| Compound | Symmetry | Case | measured | Functional | Remark | ΔHf [eV atom⁻¹] |
|---|---|---|---|---|---|---|
| Cs₂PdF₃Cl | Amm2 | - | - | HSE | - | -2.1 |
| Co2P | Fm-3m | - | Co2P (Pnma): formation enthalpy = -196 kJ/mol (298 K) | AM05 | doubtful: it includes the strain energy of another functional's geometry | -0.7 |
| Mg6S2SeTe3 | P3m1 | - | - | r²SCAN | - | -1.3 |
| Ca₂RuAsO₆ | C2/m | - | - | MS-PBEl | doubtful: it includes the strain energy of another functional's geometry | -1.8 |
| Ta2AuAl | I4/mmm | - | - | GGA-PBEsol | - | -0.3 |
| Sc4PdPt3 | R-3m | - | - | r²SCAN | - | -1.2 |
| MoPt₄Se₁₀ | C2/m | - | - | MACE-MPA-0 (machine-learned potential) | doubtful: it includes the strain energy of another functional's geometry | -0.3 |
| RuCo₂CuNiAl₅ | Amm2 | - | - | MACE-MPA-0 (machine-learned potential) | - | -0.6 |
| Rb₃AlF₆ | I4/m | - | - | rev-vdW-DF2 | doubtful: it includes the strain energy of another functional's geometry | -3.3 |
| SrSn₂Te₃ | P3̄m1 | - | - | rVV10+SOC | - | -0.7 |
| SnZn₄O₅ | Immm | - | - | BEEF-vdW | doubtful: it includes the strain energy of another functional's geometry | -1.1 |
| Cd₂Hg₂Se₃Te | P3m1 | - | - | LDA | doubtful: it includes the strain energy of another functional's geometry | -0.3 |
| NbWCoCu | Pmm2 | - | - | HSE | doubtful: it includes the strain energy of another functional's geometry | 0.4 |
| RbRuO₃ | R3̄m | - | - | MACE-MPA-0 (machine-learned potential) | - | -1.3 |
| HfTi₂Ga₄ | Immm | - | - | HSE | - | -0.5 |
| Ag₈CuSn₃ | P3m1 | - | - | r2SCAN+SOC | - | 0.2 |
| Cr₄Cd₂CAs | P3̄m1 | - | - | GGA-PBEsol | not the ground state; doubtful | 0.2 |
| BaYCu₂Ga₂ | P3̄m1 | - | - | AM05 | - | -0.4 |
| CsRbCd₂Bi₂ | P4mm | - | - | HSE | doubtful: it includes the strain energy of another functional's geometry | -0.4 |
| TiVNi₈ | Pmmm | - | - | SevenNet-l3i5 (machine-learned potential) | - | -0.2 |
| Ag₂SnGeTe₄ | Fmm2 | - | - | vdW-DF3-opt2 | doubtful: it includes the strain energy of another functional's geometry | 0.0 |
| SrHgSn2 | Cmcm | - | - | PET-MAD-S 1.6 (machine-learned potential) | - | -0.4 |
| NiAu₅ | P2/m | - | - | MACE-MPA-0 (machine-learned potential) | - | 0.1 |
| KRb₂Ag₃O₆ | C2/m | C2/m order with 33% unlike pairs | - | GGA-PBEsol | - | -0.7 |
| Sn₅Ge₃Si₂ | Imm2 | - | - | r²SCAN | - | 0.1 |
| Pb₃SeTe₂ | P3̄m1 | - | - | r²SCAN | doubtful: it includes the strain energy of another functional's geometry | -0.6 |
| HgMg₄Te₅ | R3m | - | - | r2SCAN+rVV10 | doubtful: it includes the strain energy of another functional's geometry | -0.8 |
| In₃Ga₂BP₆ | P3m1 | - | - | GGA-PBEsol | - | -0.1 |
| MgZn₅Se₆ | P6̄2m | - | - | HSE | - | -0.8 |
| Ta₅WCo₄ | P4/mmm | - | - | r2SCAN+rVV10 | - | 0.0 |
| Bi₂SSe₂ | R3m | - | - | r2SCAN+rVV10 | - | -0.4 |
| ZrTi₄Te₁₀ | P3̄m1 | - | - | LDA | - | -0.8 |